Calculated properties

compound & theory & result \\
\hline
cyclo[C(CH2CH3)CH2CH2CH2CH2CH2](ads) on Ru(10-15) & rev-vdW-DF2 & Bader charge on the adsorbate (net) -0.10 e; work function shift on adsorption at 1 adsorbate per 1.35 nm² -0.79 eV; highest harmonic wavenumber of the adsorbate 3011 cm⁻¹ \\
Mo(110) with adsorbed Mo(CO) & rev-vdW-DF2 & Bader charge on the adsorbate (net) -0.94 e; work function shift on adsorption at 1 adsorbate per 1.12 nm² -0.25 eV; highest harmonic wavenumber of the adsorbate 1171 cm⁻¹ \\